formula & case & method & remark & shift of the vacuum level by the adsorbate (relative to the adsorbate-free surface) [eV] \\
\hline
bare Si0.5Ge0.5(100), with buckled dimers (p(2×2)) & reacted AlEt3 (split into C4H10Al (on Ge) and C2H5 (on Si)), coverage 0.82 per nm² & r2SCAN on r2SCAN+rVV10 geometries & one random arrangement of the alloy; other products may be lower & -0.60 \\
clean m-HfO₂(001) & reacted BCl3 (split into BCl2 (on Hf and O) and Cl (on Hf)), θ = 0.95 nm⁻² & r2SCAN on r2SCAN+rVV10 geometries & the surface is metastable, as it has a lower form; other products may be lower & 0.23 \\
clean (0001) surface of β-Si₃N₄ & adsorbed product of the step HfCl4 → HfCl3* + Cl*, θ = 0.67 nm⁻² & r2SCAN on r2SCAN+rVV10 geometries & the surface is metastable, as it has a lower form; the product may have lower forms & -0.32 \\
H-terminated Si(100)-(2×1) (one H per dimer atom) & adsorbed product of the step Si-H* + HfI4 → Si-HfI3* + HI, θ = 0.85 nm⁻² & r2SCAN on r2SCAN+rVV10 geometries & the product may have lower forms & 0.04 \\